Computed values

Compound	Space group	Method	Formation energy [eV per atom]
trigonal KBaTa2S6	P-3m1	DFT-r2SCAN	-1.6